h-BN (P63/mmc), C on B's site next to a vacancy of N, at the measured lattice, charge +1, spin 1/2, about C2v symmetry, nucleus: B with 3 N at 1.44 to 1.50 Å, 2.45 Å from the atom with the most spin, mean of 2 alike | HSE06 | quadrupole coupling eQVzz/h of ¹¹B: 3.62 MHz | field-gradient asymmetry η: 0.40 | net spin on the atom (in its Voronoi cell): 0.008 electrons | net s spin on the atom (in its PAW sphere): 0.002 electrons | net p spin on the atom (in its PAW sphere): 0.007 electrons